Calculations on a (010)-oriented surface of ordered Hg0.25Zn0.75S [Cm, #8] (film thickness 9.6 Å) with GGA-PBEsol yield a surface energy γ of 0.37 J/m².
Calculations on the (100) surface of rutile SnO2 [P42/mnm] (9.7 Å film) with GGA-PBEsol (remark: doubtful: it includes the strain energy of another functional's geometry) yield a surface energy γ of 1.31 J/m².
With optB86b-vdW, we obtain for a (11-20)-oriented surface of ordered CdS0.5Se0.5 [R-3m, #166] (film thickness 6.0 Å) (remark: doubtful: it includes the strain energy of another functional's geometry) a surface energy γ of 0.84 J/m².
Calculations on a (11-20)-oriented surface of FeNiSe2 [P-3m1, #164] (film thickness 5.4 Å) with MACE-MPA-0 (machine-learned potential) yield a surface energy γ of 0.43 J/m².
With r2SCAN meta-GGA, we obtain for a (001)-oriented surface of trirutile iron tellurate (film thickness 17.9 Å) (remark: not the ground state; doubtful: it includes the strain energy of another functional's geometry) a surface energy γ of 0.65 J/m².
With PBEsol+D3, we obtain for a (010)-oriented surface of ordered GaP0.4As0.6 [Cm, #8] (film thickness 7.9 Å) (remark: doubtful: it includes the strain energy of another functional's geometry) a surface energy γ of 0.91 J/m².
With PET-OMat-S (machine-learned potential), we obtain for the (11-20) surface of MgZnSe2 [P3m1] (8.3 Å film) a surface energy γ of 0.31 J/m².
Calculations on a (0001)-oriented surface of Mn3Sn [P63/mmc, #194] (film thickness 8.5 Å) with CHGNet 0.3.0 (machine-learned potential) yield a surface energy γ of 1.10 J/m².
With GGA-PBE, we obtain for a (110)-oriented surface of LuReNiAl [F-43m, #216] (film thickness 6.7 Å) (remark: doubtful: it includes the strain energy of another functional's geometry) a surface energy γ of 1.39 J/m².
Calculations on a (010)-oriented surface of ordered NiSi0.5Ge0.5 [Pmc21, #26] (film thickness 16.9 Å) with MACE-MPA-0 (machine-learned potential) yield a surface energy γ of 1.86 J/m².
With DFT-LDA, we obtain for a (110)-oriented surface of cubic sodium bismuthide (film thickness 10.8 Å) (remark: doubtful: it includes the strain energy of another functional's geometry) a surface energy γ of 0.44 J/m².
Calculations on a (100)-oriented surface of PbSnSTe [Pmmn, #59] (film thickness 4.4 Å) with GGA-PBEsol yield a surface energy γ of 0.27 J/m².
With r2SCAN+rVV10, we obtain for a (110)-oriented surface of PtNi3Al4 [P4/mmm, #123] (film thickness 4.1 Å) (remark: doubtful: it includes the strain energy of another functional's geometry) a surface energy γ of 1.89 J/m².
Calculations on the (110) surface of AlSb [F-43m] (8.8 Å film) with GGA-PBE yield a surface energy γ of 0.55 J/m².
With r2SCAN+D3(BJ), we obtain for a (11-20)-oriented surface of InAl2N2As [P3m1, #156] (film thickness 7.0 Å) a surface energy γ of 0.82 J/m².
Calculations on a (100)-oriented surface of FeB-type hafnium monosilicide (film thickness 3.4 Å) with RPBE (remark: doubtful: it includes the strain energy of another functional's geometry) yield a surface energy γ of 2.35 J/m².